Formula & Symmetry & Theory & Result \\
\hline
SrRh2(SeO3)4 & P2/m & r²SCAN & mean Bader charge on strontium atoms 1.71 e; mean Bader charge on rhodium atoms 1.45 e; mean Bader charge on selenium atoms 2.06 e; mean Bader charge on oxygen atoms -1.07 e \\
Ag$_3$Sr$_6$N & P2$_1$/c & r²SCAN & mean Bader charge on strontium atoms 1.24 e; mean Bader charge on silver atoms -1.79 e; mean Bader charge on nitrogen atoms -2.08 e \\
CmCoH$_6$ & R$\bar{3}$m & r²SCAN & average Bader charge of Cm 1.95 e; mean Bader charge on cobalt atoms 0.33 e; mean Bader charge on hydrogen atoms -0.38 e \\
InMg$_8$ & I4/mmm & r²SCAN & mean Bader charge on magnesium atoms 0.41 e; mean Bader charge on indium atoms -3.28 e \\
C$_{11}$H$_{11}$BrN$_2$O$_2$ & P2$_1$ & r2SCAN+rVV10 & mean Bader charge on carbon atoms 0.33 e; mean Bader charge on hydrogen atoms 0.15 e; mean Bader charge on oxygen atoms -1.27 e; mean Bader charge on nitrogen atoms -1.30 e; mean Bader charge on bromine atoms -0.10 e \\
Ga$_5$Pd$_5$La$_2$ & Pmmm & r²SCAN & mean Bader charge on lanthanum atoms 1.56 e; mean Bader charge on palladium atoms -0.68 e; mean Bader charge on gallium atoms 0.06 e \\
Al$_5$Sc$_3$O$_{12}$ & Ia$\bar{3}$d & r²SCAN & mean Bader charge on scandium atoms 2.15 e; mean Bader charge on aluminum atoms 2.57 e; mean Bader charge on oxygen atoms -1.61 e \\
ordered YNi$_2$Ga$_{1.5}$Al$_{0.5}$ & P$\bar{4}$m2 & r²SCAN & mean Bader charge on yttrium atoms 1.75 e; mean Bader charge on nickel atoms -1.03 e; mean Bader charge on gallium atoms -0.27 e; mean Bader charge on aluminum atoms 1.41 e \\
C$_3$H$_4$LiN$_7$O & P$\bar{1}$ & r2SCAN+rVV10 & mean Bader charge on lithium atoms 0.90 e; mean Bader charge on carbon atoms 1.21 e; mean Bader charge on oxygen atoms -1.35 e; mean Bader charge on nitrogen atoms -0.70 e; mean Bader charge on hydrogen atoms 0.42 e \\
SnIr$_2$La$_2$ & Immm & r²SCAN & mean Bader charge on lanthanum atoms 1.46 e; mean Bader charge on iridium atoms -1.33 e; mean Bader charge on tin atoms -0.26 e \\
OsW$_2$B$_2$ & Pnnm & r²SCAN & mean Bader charge on tungsten atoms 0.95 e; mean Bader charge on osmium atoms -0.55 e; mean Bader charge on boron atoms -0.67 e \\
Pt$_2$Ni$_2$Mo & C2/m & r²SCAN & mean Bader charge on molybdenum atoms 1.08 e; mean Bader charge on nickel atoms 0.08 e; mean Bader charge on platinum atoms -0.62 e \\
Y2C & P-3m1 & r2SCAN+rVV10 & mean Bader charge on yttrium atoms 1.24 e; mean Bader charge on carbon atoms -2.38 e \\
Ga$_4$Pd$_3$Sr$_2$Si & P$\bar{4}$m2 & r²SCAN & mean Bader charge on strontium atoms 1.40 e; mean Bader charge on palladium atoms -0.95 e; mean Bader charge on gallium atoms 0.13 e; mean Bader charge on silicon atoms -0.44 e \\
NiBiAtO$_6$ & P$\bar{3}$1c & r2SCAN+U & mean Bader charge on bismuth atoms 2.13 e; mean Bader charge on nickel atoms 1.38 e; mean Bader charge on astatine atoms 3.25 e; mean Bader charge on oxygen atoms -1.13 e \\
Cu$_2$Pd$_2$Fe & C2/m & r²SCAN & mean Bader charge on iron atoms 0.71 e; mean Bader charge on palladium atoms -0.43 e; mean Bader charge on copper atoms 0.08 e \\
Ca$_2$SbO$_2$Se$_2$ & C2/m & r²SCAN & mean Bader charge on calcium atoms 1.56 e; mean Bader charge on antimony atoms 1.66 e; mean Bader charge on oxygen atoms -1.38 e; mean Bader charge on selenium atoms -1.01 e \\
Nb$_3$CrS$_6$ & P6$_3$22 & r²SCAN & mean Bader charge on chromium atoms 1.34 e; mean Bader charge on niobium atoms 1.54 e; mean Bader charge on sulfur atoms -0.99 e \\
Ba5Pt2Ag & I4/mcm & r²SCAN & mean Bader charge on barium atoms 1.00 e; mean Bader charge on platinum atoms -1.70 e; mean Bader charge on silver atoms -1.59 e \\
Pd$_2$RhV & Pmmn & r²SCAN & mean Bader charge on vanadium atoms 1.28 e; mean Bader charge on rhodium atoms -0.43 e; mean Bader charge on palladium atoms -0.43 e \\
Sr$_6$Si$_2$O & P2$_1$/c & r²SCAN & mean Bader charge on strontium atoms 1.25 e; mean Bader charge on silicon atoms -2.53 e; mean Bader charge on oxygen atoms -1.57 e \\
AuBa$_2$S & Pmmn & r2SCAN+rVV10 & mean Bader charge on barium atoms 1.36 e; mean Bader charge on gold atoms -1.24 e; mean Bader charge on sulfur atoms -1.47 e \\
SnMnBa$_2$Te$_5$ & Cmc2$_1$ & r2SCAN+rVV10 & mean Bader charge on barium atoms 1.40 e; mean Bader charge on manganese atoms 1.00 e; mean Bader charge on tin atoms 0.77 e; mean Bader charge on tellurium atoms -0.91 e \\
InSrI$_3$ & Cmcm & r2SCAN+rVV10 & mean Bader charge on strontium atoms 1.54 e; mean Bader charge on indium atoms 0.68 e; mean Bader charge on iodine atoms -0.74 e \\
PtTiHf$_2$N & P4/mmm & r²SCAN & mean Bader charge on hafnium atoms 1.71 e; mean Bader charge on titanium atoms 1.41 e; mean Bader charge on platinum atoms -2.75 e; mean Bader charge on nitrogen atoms -2.08 e \\
C$_{38}$H$_{34}$Br$_2$P$_2$Pd & P$\bar{1}$ & r2SCAN+rVV10 & mean Bader charge on palladium atoms 0.24 e; mean Bader charge on carbon atoms -0.13 e; mean Bader charge on phosphorus atoms 1.91 e; mean Bader charge on hydrogen atoms 0.06 e; mean Bader charge on bromine atoms -0.47 e \\
IrRhCo$_6$ & P$\bar{6}$m2 & r²SCAN & mean Bader charge on cobalt atoms 0.22 e; mean Bader charge on rhodium atoms -0.48 e; mean Bader charge on iridium atoms -0.82 e \\
CrMn3Ni12 & P4/mmm & r²SCAN & mean Bader charge on chromium atoms 0.85 e; mean Bader charge on manganese atoms 0.68 e; mean Bader charge on nickel atoms -0.24 e \\
IrNb$_5$ & Cmmm & r²SCAN & mean Bader charge on niobium atoms 0.35 e; mean Bader charge on iridium atoms -1.77 e \\
MgNa$_4$F$_6$ & R$\bar{3}$c & r²SCAN & mean Bader charge on sodium atoms 0.90 e; mean Bader charge on magnesium atoms 1.77 e; mean Bader charge on fluorine atoms -0.90 e \\
C$_{18}$H$_{15}$Cl$_2$NO$_3$ & P$\bar{1}$ & r2SCAN+rVV10 & mean Bader charge on carbon atoms 0.24 e; mean Bader charge on hydrogen atoms 0.07 e; mean Bader charge on oxygen atoms -1.18 e; mean Bader charge on nitrogen atoms -1.29 e; mean Bader charge on chlorine atoms -0.24 e \\
VZrAs & Pnma & r²SCAN & mean Bader charge on zirconium atoms 1.30 e; mean Bader charge on vanadium atoms 0.50 e; mean Bader charge on arsenic atoms -1.80 e \\